1. 2H-tungsten(IV) sulfide: GFN1-xTB (tight binding) (remark: doubtful: it relaxed to a cell whose proportions differ from the given one's by over 8%) bulk modulus B0 63 GPa; vs measured: bulk modulus = 61 GPa
2. orthorhombic zinc silicon nitride, ε_[010] = +1.5%, uniaxial: PET-OMAD-S (machine-learned potential) atomic volume 10.3 Å³/atom
3. CaCd2As2 [P-3m1]: PBE theoretical bandgap energy 0.20 eV
4. tungstia [Pm-3m], ε_[001] = +2%, uniaxial: PBEsol ρ_calc 6.851 g cm⁻³, mean NN distance 1.912 Å, shortest W–neighbor distance in the first coordination shell 1.902 Å, longest W–X distance (X = first-shell neighbor) 1.942 Å, mean strain normal to the load axis -0.124 %; vs measured: unstrained WO3 (monoclinic, P21/c): density = 7.2 g/cm³
5. dinickel germanide [P6₃/mmc]: PBEsol ρ_calc 9.204 g cm⁻³, mean NN distance 2.365 Å, cell parameter a 3.975 Å, unit-cell parameter c 5.010 Å, first-shell ⟨d⟩ at the Ni site 2.559 Å; vs measured: a = 3.95, c = 5.04 Å (NiAs type)
6. zinc-blende GaN [F-43m], -1.2% biaxial strain in the (001) plane: Stillinger-Weber (force field) E_strain 3.423 meV atom⁻¹, mean biaxial stress (tension positive) -4.013 GPa
7. TiVO₄ [I-4m2], +2% equibiaxial strain in (110), other strain components zero: PBEsol+U net magnetization 0.17 μB/atom
8. TiMoTe₄ [P-6m2], ε_[1-100] = +1%, uniaxial: rev-vdW-DF2 atomic volume 26.2 Å³/atom
9. PbSnSeTe [R3m], (0001) plane strained biaxially by -1.2%: PBEsol cell parameter a 4.328 Å, unit-cell parameter c 21.72 Å, ρ_calc 7.529 g cm⁻³, mean NN distance 3.034 Å, shortest Pb–neighbor distance in the first coordination shell 3.070 Å, longest Pb–X distance (X = first-shell neighbor) 3.179 Å
10. ordered PdTe₀.₅Se₁.₅ [Pc], (001) plane strained biaxially by -3%: rev-vdW-DF2 theoretical bandgap energy 0.00 eV
11. TiMo [Cmmm]: r²SCAN bulk modulus B0 184 GPa
12. Ca₂ZnO₃ [Immm], (001) plane strained biaxially by +2.4%: PBE theoretical bandgap energy 2.43 eV
13. Ag2InGaS4 [I-4]: PBE harmonic mean of the directional hole effective masses 0.313 m0
14. BaAl₂HfO₆ [R32]: PBE0@PBE theoretical minimum vertical band gap 5.682 eV
15. ordered Hf₀.₅Ti₀.₅O₂ [I-4m2]: PBEsol (remark: without LO-TO splitting) top zone-centre optical mode 690 cm⁻¹
16. ordered Sn₀.₃₁₂₅Ge₀.₀₆₂₅Si₀.₆₂₅ [P2], (100) plane strained biaxially by +2%: GFN1-xTB (tight binding) E_strain 5.430 meV atom⁻¹, mean biaxial stress (tension positive) 1.737 GPa
17. triniobium octachloride, two-dimensional crystal, same cell size and shape as Nb₃Br₈: LDA work function Φ 4.72 eV
18. magnesium metastannate [Pm-3m]: PBE theoretical bandgap energy 0.90 eV; vs measured: MgSnO3 (phase not stated): optical gap = 3.38 eV (film, direct allowed, spray-deposited from 1:1 Mg:Sn solution, annealed at 500 C, Tauc plot)
19. Ni₂AgIn [P-6m2], (0001) plane strained biaxially by +3%: LDA theoretical bandgap energy 0.00 eV
20. VNbC [P3m1]: PET-OMat-S (machine-learned potential) frequency of the lowest Γ-point optical mode (negative values denote imaginary frequencies) 183.4 cm⁻¹
21. Ba₂BiTaO₆ [P4/mmm], external pressure of 3 GPa: PBE cell parameter a 4.296 Å, unit-cell parameter c 8.636 Å, ρ_calc 7.923 g cm⁻³, mean NN distance 2.259 Å, shortest Ba–neighbor distance in the first coordination shell 3.030 Å, longest Ba–X distance (X = first-shell neighbor) 3.061 Å
22. Ga₂AlSb₃ [Pm], [001] axis strained by +2%, remaining dimensions unchanged: MS2 theoretical bandgap energy 0.49 eV
23. Bi₂Sc₂Se₃Te₃ [Cm]: PBE+D3(BJ) me* 0.43 m0
24. HfSi₅C₅Sn [P3m1]: PBE (remark: doubtful) electronic density of states near the Fermi level (within about 0.4 eV) 0.165 states/eV per atom
25. omega-phase titanium, ε_[11-20] = +1%, uniaxial: spline MEAM (force field) frequency of the lowest Γ-point optical mode (negative values denote imaginary frequencies) 131.1 cm⁻¹
26. BaMgC₂O₆ [R-3m], input symmetry: R32, No. 155: MACE-MPA-0 (machine-learned potential) E − E(R-3m) 0.00 meV atom⁻¹
27. KScSn₂O₆ [P4/mmm]: PBE theoretical bandgap energy 1.27 eV
28. TiWO₅ [I4mm], external pressure of 5 GPa: HSE06 theoretical minimum vertical band gap 1.985 eV
29. hexagonal gallium monophosphide, (10-10) plane strained biaxially by -0.8%: GFN1-xTB (tight binding) E_strain 1.303 meV atom⁻¹, mean biaxial stress (tension positive) -1.174 GPa
30. HfSiC₂ [P3m1]: PBEsol theoretical bandgap energy 0.95 eV
31. IrCuAl2 [P4/mmm]: PBEsol frequency of the lowest Γ-point optical mode (negative values denote imaginary frequencies) 63.08 cm⁻¹
32. Cs₂ZrF₄Br₂ [P4/mmm], ε_[001] = -1%, uniaxial: PBEsol DOS at EF 0.393 states/eV per atom, E_strain 0.183 meV atom⁻¹, uniaxial stress σ (positive in tension) -0.193 GPa